crystal  space group  system  method  result  expt.
GeOsS  Pmn21, #31  temperature: 300  r2SCAN+rVV10  κ_L along c at 300 K (r2SCAN-BTE) 26.80 W/(m K)  -
MgAs2O6  P-31m, #162  temperature: 300, grain: 20  r2SCAN meta-GGA  κ_L along c at 300 K (r2SCAN-BTE) 9.38 W/(m K)  -
WMoTe2S2  Pmc21  temperature: 300  r2SCAN+rVV10  κ_L along c at 300 K (r2SCAN-BTE) 3.75 W/(m K)  -
NaAgZn4Sc2O8  R-3m, #166  temperature: 300  r2SCAN meta-GGA  κ_L along c at 300 K (r2SCAN-BTE) 3.76 W/(m K)  -
SmPaO4  P4/mmm  temperature: 300  r2SCAN meta-GGA  κ_L along c at 300 K (r2SCAN-BTE) 7.71 W/(m K)  -
ZnBeSeS  R3m, #160  temperature: 300  r2SCAN+rVV10  κ_L along c at 300 K (r2SCAN-BTE) 26.77 W/(m K); isotope effect P = κ_pure/κ_nat − 1 on the lattice thermal conductivity at 300 K in vdW-corrected r2SCAN 10.8 %  -
Zn2SiS2  R3m, #160  temperature: 300  r2SCAN meta-GGA  κ_L along c at 300 K (r2SCAN-BTE) 18.35 W/(m K)  -
PdPo7O16  C2  temperature: 300  r2SCAN meta-GGA  κ_L along c at 300 K (r2SCAN-BTE) 1.52 W/(m K)  -
Mg6SiO8  Fm-3m, #225  temperature: 300  r2SCAN meta-GGA  κ_L along c at 300 K (r2SCAN-BTE) 16.97 W/(m K)  -
In4TeSe2  Pnnm  temperature: 300  r2SCAN+rVV10  κ_L along c at 300 K (r2SCAN-BTE) 0.69 W/(m K)  -
LaNiAsO6  P6322, #182  temperature: 300  r2SCAN meta-GGA  κ_L along c at 300 K (r2SCAN-BTE) 11.93 W/(m K)  -
chalcopyrite Ga0.5Al0.5As  I-42d, #122  temperature: 300  r2SCAN meta-GGA  κ_L along c at 300 K (r2SCAN-BTE) 39.08 W/(m K)  Ga0.5Al0.5As (alloy, F-43m): thermal conductivity = 11 W/(m K) (alloy)